DFT results

Sc5S6 (space group C2/m) was studied in PBEsol, where its V/N equals 18 A^3/atom.
Rh3CuAl2 (space group P3m1) was studied in HSE06, where its electronic DOS in a window of about ±0.2 eV centered on the Fermi energy equals 0.370 states/eV per atom, its arithmetic mean of the Voigt and Reuss shear moduli equals 82.31 GPa, its E_VRH equals 214.3 GPa, its second-order elastic constant C11 equals 321.0 GPa, its second-order elastic constant C12 equals 108.6 GPa and its second-order elastic constant C13 equals 103.3 GPa.
Ag2SnSbSe4 (space group P2/m) (-3.6% biaxial strain in the (001) plane) was studied in r²SCAN, where its lattice parameter a equals 6.710 angstrom, its unit-cell parameter b equals 3.909 angstrom, its cell length c equals 7.255 angstrom, its D_calc equals 7.085 g/cc, its average distance from each atom to its closest neighbor equals 2.798 angstrom and its shortest Se–neighbor distance in the first coordination shell equals 2.777 angstrom.
Within HSE06, VNi4S4 (space group I-42m) is found to have a ΔE_f of -0.5 eV atom⁻¹.
Within HSEsol, AgPS2 (space group P4mm) is found to have a V/N of 18 A^3/atom.
Al6N4PAs (space group P3m1) (constrained to the Ga6N4PAs lattice) was studied in HSE06, where its electronic DOS in a window of about ±0.4 eV centered on the Fermi energy equals 0.041 states/eV per atom.
Within WC, ZnFe3S4 (space group P-43m) (remark: not the ground state; doubtful) is found to have a ΔE_f of -0.2 eV atom⁻¹.
Within PBEsol, Fe7InN2 (space group Fm-3m) is found to have a net magnetization of 1.3 μB/atom.
Within HSE06, Pb2CdSn2S5 (space group R-3m) (+0.5% biaxial strain parallel to (0001)) is found to have a calculated band gap E_g of 0.7 eV.
Within PBEsol+DMFT, SrVCoP2 (space group I-4m2) is found to have a long-time d-shell moment in the paramagnet (maximum over sites) of 0.584 μB, a largest instantaneous d-shell magnetic moment of 1.947 μB and a quasiparticle mass renormalisation of 1.534.
YGa2 (space group P6/mmm) was studied in HSE06, where its electronic DOS in a window of about ±0.2 eV centered on the Fermi energy equals 0.325 states/eV per atom and its mean magnitude of the group velocity on the Fermi surface equals 7.626 10⁵ m/s.
Within AM05, CsRbBrI (space group P4/mmm) (-2% uniaxial strain parallel to [100]) is found to have an average electronic part of the relative permittivity of 2.697 and a direction-averaged n(0) of 1.642.
Kr (space group Fm-3m) (+1% biaxial strain parallel to (111)) was studied in DD-RSH-CAM, where its calculated minimum direct band gap equals 12.57 eV. Experiment gives unstrained Kr (solid, Fm-3m) a band gap of 11.6 eV (single crystal).
Within vdW-DF2, MgCdPbHgSe4 (space group I-4) (3 GPa) is found to have a V/N of 32 A^3/atom.
C12H30I4N2 (space group C2/m) (6 GPa) was studied in r²SCAN+D3(BJ)-ATM, where its m_e* equals 1.24 m_e.
Within PBEsol, Ti2WGe2 (space group P4/mbm) is found to have a bulk modulus B of 180 GPa.
SrCaSnPbTe4 (space group P2/m) was studied in r²SCAN, where its V/N equals 35 A^3/atom.
Co2Al5 (space group P6_3/mmc) (+0.8% biaxial strain parallel to (11-20)) was studied in EAM (force field) (remark: doubtful: the cells may differ in a second way, such as a distortion that only some of them made, so their differences needn't come from the stated change), where its strain energy equals -4.797 meV atom⁻¹ and its mean in-plane stress σ_∥ (positive = tensile) equals -2.711 GPa.
Within PBEsol, BaTiV2O8 (space group P-3m1) is found to have an arithmetic mean of the Voigt and Reuss shear moduli of 33.58 GPa, an E_VRH of 87.83 GPa, a second-order elastic constant C11 of 149.7 GPa, a second-order elastic constant C12 of 76.71 GPa and a second-order elastic constant C13 of 39.63 GPa.
Within PBEsol, ZrFe6Ge4Si2 (space group P6/mmm) (remark: doubtful) is found to have a V/N of 13 A^3/atom.
Within r²SCAN+SOC, cubic LaCuO3 (4 GPa) is found to have a calculated band gap E_g of 0.0 eV.
Rh2AlInO8 (space group P-1) was studied in PET-OMat-S (machine-learned potential), where its bulk modulus B equals 187 GPa.
Within optB86b-vdW, PdAg4Zn4 (space group I4/mmm) is found to have a V/N of 16 A^3/atom.
Within HSE06, Ba2PdS (space group R-3m) is found to have a calculated minimum direct band gap of 1.135 eV, an arithmetic mean of the Voigt and Reuss shear moduli of 18.95 GPa, an E_VRH of 48.26 GPa, a second-order elastic constant C11 of 58.78 GPa, a second-order elastic constant C12 of 20.84 GPa and a second-order elastic constant C13 of 25.06 GPa.
CrPt2Zn (space group P4/mmm) was studied in PBEsol, where its ΔE_f equals -0.4 eV atom⁻¹.
Within PBEsol, ScPtSi (space group I4_1md) is found to have a V/N of 18 A^3/atom.
Cs2MgCdAg2S4 (space group C222) was studied in PBEsol, where its lowest photon energy hν with α ≥ 10 μm⁻¹ equals 3.113 eV, its reflectance at 589 nm equals 19.53 %, its 589 nm refractive index equals 2.583, its 589 nm extinction coefficient equals 0.001, its 193 nm refractive index equals 1.719 and its 193 nm extinction coefficient equals 1.503.
YGaI2Cl2 (space group P-1) was studied in r²SCAN+rVV10, where its harmonic average of the effective mass of holes over crystal directions equals 0.777 m_e.
InAlN2 (space group P3m1) was studied in LDA, where its calculated band gap E_g equals 0.7 eV. In experiments on Al0.5In0.5N (alloy, wurtzite, P63mc), the optical gap is 2.56 eV (film, sputtered on sapphire, degenerate n-type 10^20-10^21 cm-3, Burstein-Moss shifted).
Within r²SCAN, Lu4ScCd5 (space group P4/mmm) is found to have a V/N of 24 A^3/atom.
Zr3Pd4P4 (space group I-42m) was studied in r²SCAN, where its electronic DOS in a window of about ±0.4 eV centered on the Fermi energy equals 0.272 states/eV per atom.
Within HSE06, Au2CO3 (space group P2_1/m) is found to have a calculated minimum direct band gap of 2.479 eV.